DFT results

[rev-vdW-DF2] Al(C2H5)2(EtCp) adsorbed on Al-terminated Ni2Al3(10-11) (remark: an adsorbate's ring lies on the surface, and has nearly left its metal): nearest-neighbour distance from adsorbate Al to surface Al = 2.67 angstrom, minimum adsorbate–surface C–Al distance = 2.07 angstrom, longest Al–C bond in the adsorbed species = 2.38 angstrom, d_max(C-C) within the adsorbate = 1.57 angstrom
[rev-vdW-DF2] atomic Al adsorbed on Al-terminated γ-TiAl(110) precovered with 17.5 Al per nm², slab area 1.37 × 10⁻¹⁴ cm² per cell: nearest-neighbour distance from adsorbate Al to surface Al = 2.71 angstrom